Within r2SCAN+rVV10, neutral antisite molybdenum on the selenium sublattice (site 2 of 7) in Mo₃Se₇TeTi (space group P1, No. 1) (24 atoms/cell) is found to have an average DOS within approximately ±0.4 eV of the Fermi level of 0.273 states/eV per atom. A neutral vacancy on the tantalum sublattice (site 3 of 3) in S₇SeTa₃W (space group Cm, No. 8) (supercell size: 36 atoms, reference: pure elements) was studied in SOGGA (remark: doubtful: it includes the strain energy of another functional's geometry), where its formation energy E_f equals 6.15 eV. Within r²SCAN, a neutral Ar interstitial in Ba3CaTe4 (space group P2/c) (32-atom cell, from the pure elements) is found to have a formation energy E_f of 2.06 eV. Within HSE, the Mg-Sc-Rh-Pt compound MgScRhPt (space group F4̄3m, No. 216) is found to have a computed E_gap of 0.00 eV.